{"formula": "fluorinated monoclinic HfO₂(-111) with a surface F density of 18.3 × 10¹⁴ cm⁻²", "case": "F atom (bonded to B, and to Hf of the surface) of intact adsorbed BF3, coverage 0.76 per nm²", "xc": "r2SCAN ΔSCF on r2SCAN+rVV10 geometries", "remark": "not checked against measurements; the surface is metastable, as it has a lower form; a bond of the surface opens", "ΔBE(F 1s) vs. F bonded to B in BF₃(g) [eV]": -1.42, "ΔBE_initial(F 1s) vs. F bonded to B in BF₃(g) [eV]": 0.76, "core-hole screening part of the F 1s CLS relative to F bonded to B in an isolated BF₃ molecule [eV]": -2.18}
{"formula": "bare amorphous Al2O3", "case": "F atom (in F5W; bonded to W, and to Al of the surface; F-W 2.00 Å, F-surface Al 1.99 Å) of reacted WF6 (split into F5W (on Al and O) and F (on Al)), coverage 0.90 per nm²", "xc": "HSE06 ΔSCF on r2SCAN+rVV10 geometries", "remark": "not checked against measurements; one small patch, and a learned potential made the glass; other products may be lower; less sure, as electrons probably drifted into a level that the hole pulls down", "ΔBE(F 1s) vs. F bonded to W in WF₆(g) [eV]": -1.86}